DFT results

r²SCAN+rVV10//rev-vdW-DF2 gives the decomposition of adsorbed Mo((CH3)3CN)2Cl2 into Mo(CH3C(CH2)(CH3)N)((CH3)3CN)Cl2* plus H* on molybdenum ((110) facet) preloaded with 11.4 Si per square nanometre (1.75 nm² of surface per periodic cell) (remark: the same calculation in rev-vdW-DF2 missed its lab check on clean surfaces' barriers; the surface itself rearranges; an adsorbed state may be short-lived) a reaction barrier measured from the adsorbed reactant of 1.76 eV.
rev-vdW-DF2 gives dissociation of adsorbed CH2NCCH into adsorbed CHCN and CH2 on Al/Cu-terminated η2-CuAl(001) (axis setting b < c < a) (remark: this method missed its lab check) a reaction barrier measured from the adsorbed reactant of 1.36 eV and a transition-state energy referenced to the vapor-phase reactant of -2.14 eV.